First-principles data

| Compound | Space group | System | Functional | Remark | Result | expt. |
|---|---|---|---|---|---|---|
| Rb2PbSe2O8 | R-3m | - | GGA-PBEsol | - | hole eff. mass (directional harmonic avg.) 2.766 m₀; Hill shear modulus 17.41 GPa; aggregate Young's modulus Y (VRH) 45.52 GPa; elastic modulus C11 62.39 GPa; elastic modulus C12 32.94 GPa | - |
| AuBrS2 | C222_1 | - | rev-vdW-DF2 | doubtful | hole eff. mass (directional harmonic avg.) 1.689 m₀ | - |
| lanthanum copper oxyselenide | P4/nmm | - | GGA-PBEsol | - | hole eff. mass (directional harmonic avg.) 0.536 m₀ | LaCuOSe (P4/nmm): hole mass 1.6 m_e (film, 1.7e+21 carriers per cm³, Mg-doped, degenerate, Drude analysis with Hall data, free-carrier absorption) |
| MgHgGe2P4 | I-4 | -1.2% uniaxial strain along [001] | PBEsol+D3 | - | hole eff. mass (directional harmonic avg.) 0.260 m₀; strain energy 0.502 meV per atom; tension-positive uniaxial stress -0.598 GPa | - |
| NaLaIn2I6 | R3 | -4.5% uniaxial strain along [0001], other dimensions held | r²SCAN | - | hole eff. mass (directional harmonic avg.) 1.667 m₀; strain energy 4.367 meV per atom; tension-positive uniaxial stress -0.696 GPa | - |
| Hg2K2SSeTe | Cm | - | r²SCAN | doubtful | hole eff. mass (directional harmonic avg.) 0.440 m₀ | - |
| C6H4N2Se | P2_1/c | at p = 3 GPa | r2SCAN+D3(BJ) | doubtful | hole eff. mass (directional harmonic avg.) 4.449 m₀ | - |
| LiCuPb2Cl6 | R3 | - | LDA | doubtful: it relaxed to a cell whose proportions differ from the given one's by over 8% | hole eff. mass (directional harmonic avg.) 4.286 m₀ | - |